Computed values

In2AlAs3 [I-4m2], neutral In monovacancy (V_In), 30-atom cell, from the pure elements / PBEsol+D3(BJ) (remark: doubtful: it includes the strain energy of another functional's geometry) / formation energy 3.69 eV
ordered Ga0.2Al0.8Sb [Cm], neutral Sb monovacancy (V_Sb) (next to 3 Al and 1 Ga), 50-atom cell, from the pure elements / DFT-LDA (remark: doubtful: it includes the strain energy of another functional's geometry) / formation energy 3.91 eV
Al6Se5S [Cm], neutral Se interstitial, 36-atom cell, from the pure elements / DFT-LDA (remark: doubtful: it includes the strain energy of another functional's geometry) / formation energy -0.55 eV
TiMo3N4 [P63/mmc], neutral N monovacancy (V_N) (next to 6 Mo), 32-atom cell, from the pure elements / GGA-PBEsol / formation energy 2.18 eV
Pd4S [P-421c], neutral Pd-on-S antisite, 40-atom cell, Pd-rich / GGA-PBE (remark: doubtful: it includes the strain energy of another functional's geometry) / formation energy 2.34 eV
ordered Zr0.2Ti0.8N [C2/m], neutral Ti monovacancy (V_Ti) (site 1 of 2), 30-atom cell, from the pure elements / r²SCAN+D3(BJ) / formation energy 3.06 eV
Ti4NbReIr2 [R-3m], neutral Re-on-Ir antisite, 32-atom cell, from the pure elements / DFT-LDA / formation energy 1.31 eV
cubic Ag2O, neutral Ag monovacancy (V_Ag), 24-atom cell, O-rich / MACE-MPA-0 (machine-learned potential) / formation energy 0.00 eV
Ge4SSe2Te [Pm], neutral Ge monovacancy (V_Ge) (next to 2 Se and 1 Te), 32-atom cell, from the pure elements / rVV10 / formation energy 1.15 eV
ScYO3 [C2/m], neutral Y monovacancy (V_Y), 30-atom cell, from the pure elements / GGA-PBEsol / formation energy 13.25 eV
rock-salt TaC [Fm-3m], neutral C vacancy, 32-atom cell, C-rich / LAK (remark: doubtful: it includes the strain energy of another functional's geometry) / formation energy 0.56 eV
Mg6S5Se [P3m1], neutral S vacancy (site 2 of 5), 36-atom cell, from the pure elements / PET-OMAD-S (machine-learned potential) / formation energy 4.24 eV
Ag6ZnIn [P4/mmm], neutral Zn monovacancy (V_Zn), 32-atom cell, from the pure elements / GGA-PBEsol (remark: doubtful: it includes the strain energy of another functional's geometry) / formation energy 1.36 eV
AuAg9In2 [P4/mmm], neutral In-on-Ag antisite defect (In_Ag) (site 2 of 4), 24-atom cell, from the pure elements / r²SCAN / formation energy 0.25 eV
ordered GaTe0.5Se0.5 [P3m1], neutral Ga monovacancy (V_Ga) (site 4 of 8), 48-atom cell, from the pure elements / rev-vdW-DF2 (remark: doubtful: it includes the strain energy of another functional's geometry) / formation energy 1.38 eV
Tl3SbS3 [R3m], neutral Tl monovacancy (V_Tl), 28-atom cell, from the pure elements / rev-vdW-DF2 (remark: doubtful: it includes the strain energy of another functional's geometry) / formation energy 1.75 eV
ordered CoGe0.25Si0.75 [R3], neutral Si-on-Co antisite defect (Si_Co) (next to 6 Co, 1 Ge and 6 Si), 32-atom cell, from the pure elements / TPSS (remark: doubtful: it includes the strain energy of another functional's geometry) / formation energy 3.40 eV
Zr5CuSn3 [P63/mcm], neutral Sn monovacancy (V_Sn), 36-atom cell, from the pure elements / DFT-LDA (remark: doubtful: it includes the strain energy of another functional's geometry) / formation energy 4.49 eV
ZrNbC2 [R-3m], neutral Nb-on-Zr antisite, 28-atom cell, from the pure elements / PET-MAD-S 1.6 (machine-learned potential) / formation energy 0.86 eV
Ti4CdAlC2 [P-6m2], neutral Al-on-Cd antisite defect (Al_Cd), 32-atom cell, from the pure elements / GGA-PBEsol / formation energy -0.41 eV
GeSiO4 [Cmmm], neutral O vacancy (next to 2 Ge and 1 Si), 24-atom cell, from the pure elements / GGA-PBEsol / formation energy 4.80 eV
Pt3Ni5Si8 [Cm], neutral Ni vacancy (site 4 of 4), 32-atom cell, from the pure elements / optB88-vdW (remark: doubtful: it includes the strain energy of another functional's geometry) / formation energy 1.27 eV
In3Ga2Al3N8 [P3m1], neutral N monovacancy (V_N) (site 6 of 8), 48-atom cell, from the pure elements / GGA-PBEsol / formation energy 3.00 eV
Zr2CSi [Pmc21], neutral C-on-Si antisite defect (C_Si), 32-atom cell, from the pure elements / GGA-PBEsol / formation energy 0.97 eV